First-principles data

formula, symmetry, system, functional, remark, result, experimental value
B20 RuSi, -, uniaxially strained by +0.75% along [001], CHGNet 0.3.0+D3(BJ) (machine-learned potential), -, volume 13 A^3/atom, -
BaSrHfTiO6, Pmm2, -4.5% biaxial strain in the (001) plane, PET-MAD-S 1.6 (machine-learned potential), -, volume 13 A^3/atom, -
α-LiGaO2, #166, -, LDA, -, calculated band gap E_g 4.0 eV, "LiGaO2 (orthorhombic, Pna21): band gap = 5.6 eV"
magnesium oxide MgO2, #141, -, LAK, doubtful: it includes the strain energy of another functional's geometry, relative energy vs. the R-3m polymorph 947.4 meV per atom, -
strontium titanium iron oxide Sr2TiFeO6, #123, -, HSE06, -, net spin moment 0.4 Bohr magnetons per atom, -
tin oxide SnO2, #180, 4 GPa, r²SCAN, doubtful, harmonic mean of the directional hole effective masses 7.451 m_0, -
CuSbOSe, #160, -, GGA-PBEsol, doubtful, conduction-band effective mass 0.52 m_0, -
tantalum niobium phosphide TaNbP2, #25, "uniaxial [100] strain of +1%, laterally clamped", r²SCAN, -, density of states within about 0.2 eV of the Fermi energy 0.161 states/eV per atom, -
intermetallic AuCuSn8, #21, uniaxially strained by +2% along [100], optB88-vdW, -, volume 27 A^3/atom, -
cerium copper sulfide Ce2CuS4, #139, -, MACE-MPA-0 (machine-learned potential), -, bulk modulus K 71 GPa, -
potassium silver bromide KAgBr2, #164, +1.5% (0001) biaxial strain, CHGNet 0.3.0 (machine-learned potential), -, volume 31 A^3/atom, -
Si2C3, I-4m2, +2.4% uniaxial strain along [001], LDA, -, conduction-band effective mass 0.37 m_0, -